{"compound": "NbWSe3Te", "space_group": "P3m1", "method": "DFT (PBE)", "remark": "doubtful: it includes the strain energy of another functional's geometry", "heat of formation [eV atom⁻¹]": -0.54}
{"compound": "Pb2SSe", "space_group": "P4/mmm", "method": "TPSS", "lowest q = 0 optical phonon frequency ν_opt (minus sign if imaginary) [cm^-1]": 21.03}
{"compound": "thallium bismuth disulfide", "space_group": "R3̄m, no. 166", "system": "(0001) biaxial strain, ε = +1.5%", "method": "PET-OMat-S (machine-learned potential)", "lowest q = 0 optical phonon frequency ν_opt (minus sign if imaginary) [cm^-1]": 36.84}
{"compound": "SnWO₅", "space_group": "I4mm, no. 107", "system": "at 12 GPa", "method": "HSE06@PBE", "calculated band-gap energy [eV]": 3.64}